uncovered (111) face of copper, surface Cu atom (bonded to 9 Cu, and to In of the adsorbate; level with the adsorbate-free surface's top heavy atom; one of 3 alike) beside reacted (3-dimethylaminopropyl)dimethylindium (split into C6H15InN (on Cu) and CH3 (on Cu)), surface coverage 1.14 nm⁻²
functional: r2SCAN on r2SCAN+rVV10 geometries
remark: other products may be lower
ground-state q$_{Bader}$(Cu): -0.07 e
net Bader charge of the core-ionized copper atom, core-hole charge included: 0.43 e
spread of the Cu 2p3/2 initial-state shifts across like atoms (highest minus lowest): 0.25 eV